Calculated properties

KTlCl2 [P4/mmm], gap: HSE06, wavelength: 589, thickness: 500
functional: r2SCAN+rVV10 with independent particles and HSE06's gap, at 589 nm
refractive index n (λ = 589 nm): 1.92
birefringence at 589 nm: 0.004

RbCuS [P63/mmc], gap: HSE06, wavelength: 589, thickness: 500
functional: r2SCAN+rVV10 with independent particles and HSE06's gap, at 589 nm
refractive index n (λ = 589 nm): 2.38
birefringence at 589 nm: 0.394

trigonal AlSn2PO6 [P-31c], gap: HSE06, wavelength: 589, thickness: 500
functional: r2SCAN+rVV10 with independent particles and HSE06's gap, at 589 nm
refractive index n (λ = 589 nm): 2.17
birefringence at 589 nm: 0.122

alpha-BiI, gap: HSE06, wavelength: 589, thickness: 500
functional: r2SCAN+D4 with independent particles and HSE06's gap, at 589 nm
refractive index n (λ = 589 nm): 3.72
birefringence at 589 nm: 0.286